DFT results

When ZrNH [P4₂/mmc, No. 131] is calculated with DFT (PBEsol), the near-Fermi-level density of states (DOS, window half-width ≈ 0.4 eV) is 0.120 states/eV per atom and the energy relative to the F4̄3m ordering is 237.5 meV/atom.

We ran TM on Mg4BC [P-3m1] (P-3m1 order with 0% unlike pairs) and found that its near-Fermi-level density of states (DOS, window half-width ≈ 0.4 eV) is 0.248 states/eV per atom and its energy relative to the P3m1 ordering is 200.3 meV/atom.